Calculations on B-doped SiGe (F-43m, 2.2×10²⁰ cm⁻³, 0.926% of Ge sites substituted) (non-SOC calculation, ordered alloy host at its undoped r2SCAN lattice constants, periodic neutral impurity array) with LAK on r2SCAN geometries (remark: not checked against measurements) yield an undoped-host L-valley offset E_L − E_c of 0.450 eV and a shift of the L-point conduction band valley relative to E_C after doping of -0.007 eV.
Calculations on GaAs (F-43m) with N on 6.25% of the As sites (1.4×10²¹ cm⁻³) (periodic array of neutral dopants, at the undoped r2SCAN lattice, no spin-orbit coupling) with LAK on r2SCAN geometries (remark: not checked against measurements) yield an undoped-host L-valley offset E_L − E_c of 0.276 eV.
Calculations on GaAs (F-43m) with C on 3.12% of the Ga sites (6.9×10²⁰ cm⁻³) (periodic array of neutral dopants, at the undoped r2SCAN lattice, no spin-orbit coupling) with HSE06 on r2SCAN geometries (remark: not checked against measurements; its carriers are neither clearly free nor bound) yield an undoped-host L-valley offset E_L − E_c of 0.411 eV.
Calculations on SiGe (F-43m) with Pb on 3.12% of the Ge sites (7.3×10²⁰ cm⁻³) (ordered alloy, periodic array of neutral dopants, at the undoped r2SCAN lattice, no spin-orbit coupling) with r2SCAN (remark: not checked against measurements) yield an undoped-host L-valley offset E_L − E_c of 0.421 eV and a shift of the L-point conduction band valley relative to E_C after doping of 0.008 eV.
Calculations on Be-doped GaAs (F-43m, 6.9×10²⁰ cm⁻³, 3.12% of Ga sites substituted) (periodically repeated neutral dopants, lattice constants fixed at the undoped r2SCAN values, no SOC) with LAK on r2SCAN geometries (remark: not checked against measurements) yield an undoped-host L-valley offset E_L − E_c of 0.269 eV and a shift of the L-point conduction band valley relative to E_C after doping of -0.011 eV.
Calculations on Cd-doped GaAs (F-43m, 8.1×10²⁰ cm⁻³, 3.7% of Ga sites substituted) (periodically repeated neutral dopants, lattice constants fixed at the undoped r2SCAN values, no SOC) with HSE06 on r2SCAN geometries (remark: not checked against measurements) yield an undoped-host L-valley offset E_L − E_c of 0.405 eV and a shift of the L-point conduction band valley relative to E_C after doping of 0.017 eV.
Calculations on SiGe (F-43m) with In on 1.56% of the Ge sites (3.7×10²⁰ cm⁻³) (ordered alloy, periodic array of neutral dopants, at the undoped r2SCAN lattice, no spin-orbit coupling) with LAK on r2SCAN geometries (remark: not checked against measurements) yield an undoped-host L-valley offset E_L − E_c of 0.451 eV and a shift of the L-point conduction band valley relative to E_C after doping of -0.004 eV.
Calculations on SiGe (F-43m) with Sb on 0.926% of the Si sites (2.2×10²⁰ cm⁻³) (ordered alloy, periodic array of neutral dopants, at the undoped r2SCAN lattice, no spin-orbit coupling) with TASK on r2SCAN geometries (remark: not checked against measurements) yield an undoped-host L-valley offset E_L − E_c of 0.541 eV and a shift of the L-point conduction band valley relative to E_C after doping of 0.006 eV.
With TASK on r2SCAN geometries, we obtain for Mg-doped GaAs (F-43m, 8.1×10²⁰ cm⁻³, 3.7% of Ga sites substituted) (periodically repeated neutral dopants, lattice constants fixed at the undoped r2SCAN values, no SOC) (remark: not checked against measurements) an undoped-host L-valley offset E_L − E_c of 0.337 eV and a shift of the L-point conduction band valley relative to E_C after doping of 0.015 eV.
Calculations on Ga-doped SiGe (F-43m, 3.7×10²⁰ cm⁻³, 1.56% of Si sites substituted) (non-SOC calculation, ordered alloy host at its undoped r2SCAN lattice constants, periodic neutral impurity array) with LAK on r2SCAN geometries (remark: not checked against measurements) yield an undoped-host L-valley offset E_L − E_c of 0.451 eV and a shift of the L-point conduction band valley relative to E_C after doping of -0.004 eV.
Calculations on Ga-doped SiGe (F-43m, 8.7×10²⁰ cm⁻³, 3.7% of Si sites substituted) (non-SOC calculation, ordered alloy host at its undoped r2SCAN lattice constants, periodic neutral impurity array) with HSE06 on r2SCAN geometries (remark: not checked against measurements) yield an undoped-host L-valley offset E_L − E_c of 0.430 eV and a shift of the L-point conduction band valley relative to E_C after doping of 0.003 eV.
Calculations on Se-doped GaAs (F-43m, 3.4×10²⁰ cm⁻³, 1.56% of As sites substituted) (periodically repeated neutral dopants, lattice constants fixed at the undoped r2SCAN values, no SOC) with r2SCAN (remark: not checked against measurements) yield an undoped-host L-valley offset E_L − E_c of 0.410 eV and a shift of the L-point conduction band valley relative to E_C after doping of 0.021 eV.
With r2SCAN, we obtain for GaAs (F-43m) with a substitutional zinc concentration of 1.4×10²¹ cm⁻³ (6.25% of the gallium sublattice) (periodically repeated neutral dopants, lattice constants fixed at the undoped r2SCAN values, no SOC) (remark: not checked against measurements) an undoped-host L-valley offset E_L − E_c of 0.411 eV and a shift of the L-point conduction band valley relative to E_C after doping of -0.009 eV.
Calculations on SiGe (F-43m) with a substitutional nitrogen concentration of 1.5×10²¹ cm⁻³ (6.25% of the silicon sublattice) (non-SOC calculation, ordered alloy host at its undoped r2SCAN lattice constants, periodic neutral impurity array) with HSE06 on r2SCAN geometries (remark: not checked against measurements; its carriers are neither clearly free nor bound) yield an undoped-host L-valley offset E_L − E_c of 0.426 eV.
With TASK on r2SCAN geometries, we obtain for Sn-doped SiGe (F-43m, 2.2×10²⁰ cm⁻³, 0.926% of Ge sites substituted) (non-SOC calculation, ordered alloy host at its undoped r2SCAN lattice constants, periodic neutral impurity array) (remark: not checked against measurements) an undoped-host L-valley offset E_L − E_c of 0.541 eV and a shift of the L-point conduction band valley relative to E_C after doping of 0.001 eV.
With r2SCAN, we obtain for SiGe (F-43m) with a substitutional thallium concentration of 1.5×10²¹ cm⁻³ (6.25% of the silicon sublattice) (non-SOC calculation, ordered alloy host at its undoped r2SCAN lattice constants, periodic neutral impurity array) (remark: not checked against measurements) an undoped-host L-valley offset E_L − E_c of 0.421 eV and a shift of the L-point conduction band valley relative to E_C after doping of 0.029 eV.